{"formula": "SrIn3Ga2", "sg": "Immm", "xc": "DFT (r2SCAN)", "width of hyperbolic range [eV]": 0.00, "mean interband ε2 from 800 to 2500 nm": 51}